one-shot HSE06 on r2SCAN+rVV10 orbitals and geometries gives an isolated slab with 6 metal-atom layers built from bulk P21/c ZrO2 in the (-111) orientation (adsorbate 2 H2O on each face, 1 Sr on Zr site(s) and 1 O vacancy per 44 Å² surface cell, dopants in the second cation layer from a face) (remark: not checked against measurements; sensitive to the arrangement of H; the k-mesh can miss a band edge) an ionisation potential of the dopant-side surface of 6.76 eV, an ionization energy (IE) on the side opposite the dopants of 7.38 eV, a depth of the conduction band minimum below the vacuum level of the face near the dopants of 1.69 eV, an electron affinity (EA) at the face farther from the dopants of 2.30 eV and a theoretical VBM–CBM gap (counting any surface states) of 5.07 eV.

PBE0-D3(BJ)//ωB97X-D3(BJ) predicts that the gas-phase dissociative electron attachment e⁻ + Mo(CO)5(py) → Mo(CO)4(py)⁻ + CO (py: pyridine) (remark: not checked against measurements) has a thermodynamic threshold energy at 0 K of 0.38 eV.

RPBE//r2SCAN+rVV10 gives the reaction Al(CH3)3(g) → Al(CH3)2* + CH3* (dissociative adsorption; Al(CH3)2 goes to the P atom and CH3 to the In atom) at two top atoms that face each other across a trough (bare In and bare P) on clean InP(110) surface (periodic cell with a 1.47 nm² cross section) (remark: not checked against measurements) an E(pre-reaction complex) − E(surface) − E(gas-phase reactant) of -0.22 eV.

B3LYP-D4/C-PCM gives the second intermediate in the aqueous cleavage of the Ge-Ge bond of Ge(OGeH3)2(GeH3)-GeH3 (a cluster model of germanium under its native oxide) by F⁻ (3 further explicit waters, etchant at 1 mol/L, direct path with no adduct; at this point: with the bond broken and a new group on the center) an internuclear distance of the scissile Ge–Ge bond to the leaving group of 4.485 Å, a germanium–fluorine distance in the new bond of 1.873 Å and an entering group–reaction centre–leaving group bond angle of 136 deg.

PBEsol ΔSCF on r2SCAN+rVV10 geometries gives an O atom (in HO2; bonded to O, and to C of the surface) of reacted O2 (turned into HO2 (with H from the slab, on C)) on α-cristobalite SiO2(101) surface with 4.9 OCH3 groups per nm² (θ = 0.61 nm⁻²) (remark: not checked against measurements; other products may be lower; less sure, as electrons probably drifted into a level that the hole pulls down) an EB(O 1s) − EB(O 1s of O bonded to 2 H in gas-phase H2O) of -1.08 eV.

r2SCAN+rVV10 predicts that the band of the symmetric Mo-Cl stretch of Cl bonded to Cu and Mo (one mode per cell) at the reacting site after the step MoO2Cl2 → MoOCl2* + O* on pristine Cu(111) slab (lateral cell size 0.9 nm²) (remark: the product may have lower forms) has a mean length of the bonds involved in the stretch of 2.316 Å and a Cartesian interatomic force constant along the bond of 10.3 eV/Å².

RPBE on r2SCAN geometries gives Be-for-Ta substitution in amorphous Ni50Ta50 (sample mean, one value per site) (remark: not checked against measurements; a learned potential made the glass; only 2 sites gave a value; sites were chosen for an easy hop of the host's atom) an Em (hop into adjacent Ta vacancy) of 0.43 eV.

r2SCAN + harmonic transition-state theory gives B hopping between interstitial positions in V2N (divanadium nitride) (No. 162) ([001] direction, where diffusivity is lowest) (remark: not checked against measurements; the lowest interstitial has a host atom off its site, which may take a high barrier to reach; in the undisturbed crystal it would dissolve less, bind to vacancies more strongly and perhaps move faster; one saddle of the network is mostly a move of host atoms, with an assumed prefactor) a common logarithm of the diffusion constant in m² s⁻¹ at 100 °C of -42.4, a common logarithm of the diffusion constant in m² s⁻¹ at 400 °C of -26.3, a common logarithm of the diffusion constant in m² s⁻¹ at 800 °C of -18.8, an activation energy for diffusion from the Arrhenius slope at 400 °C of 2.68 eV and a log10 of the diffusion pre-exponential factor D0 (m²/s) at 400 °C of -6.2.

PBEsol on HSE06 geometries gives an Y-for-Hf substitution in HfZrO4 (HZO) (No. 7) (polar orthorhombic phase, Hf and Zr in alternate (001) planes, charge 0, spin 1/2, about C1 symmetry, nucleus: O with 1 Hf at 2.02 Å, 1 Zr at 2.14 Å and 1 Y at 2.43 Å, 2.36 Å from the atom with the most spin) (remark: a lower, rearranged state exists; the defect's images may have set the spin's place) an isotropic ¹⁷O HFCC of -22.7 MHz, an anisotropic ¹⁷O hyperfine coupling constant b (A∥ = a + 2b) of -46.9 MHz, a ¹⁷O quadrupole coupling constant of -4.58 MHz and a net unpaired spin inside the atomic Voronoi polyhedron of 0.308 electrons.

RPBE//rev-vdW-DF2 gives the dissociation step *CCHCHCHCC → *CCHCHCHC + *C on the (100) facet of Rh an activation energy from the adsorbed reactant of 1.06 eV.

r2SCAN+rVV10 on rescaled r2SCAN geometries gives H trapped at a vacancy of Si in NiSi2 (Fm-3m) (remark: not checked against measurements) a log10 of the vacancy concentration per host atom required to trap 50% of the H at 100 °C of -17.0, a log10 of the vacancy concentration per host atom required to trap 50% of the H at 400 °C of -9.9 and a log10 of the vacancy concentration per host atom required to trap 50% of the H at 800 °C of -6.4.

r2SCAN on r2SCAN+rVV10 geometries gives one N2 molecule in a-SiO_x with x = 1.75 (simulation cell: Si40O70) (at one cell's bottleneck, in a ring of 7 Si and 7 O atoms, centred 1.96 Å from the nearest atom of the undisturbed glass, closest contact N to O 2.54 Å) (remark: not checked against measurements; the glass is a bond-switching model) an energy barrier for permeation from the gas phase to the highest saddle point on the most favourable path through the glass of 1.26 eV and a diffusion energy barrier ΔE_diff (top of the easiest pathway through the glass, with the lowest-energy site as zero) of 1.36 eV.